1. CuSiSO$_2$ (Pmc2$_1$): DFT-LDA (remark: doubtful: it includes the strain energy of another functional's geometry) alloy formation enthalpy from the Pmma parent compounds CuSiO$_3$ and CuSiS$_3$ -7.927 meV atom⁻¹